First-principles data

monoclinic C1 Cl1 La1 N2 (P2$_1$/m, no. 11) | r²SCAN | average bond length from Cl to its 14 closest atoms 3.236 Å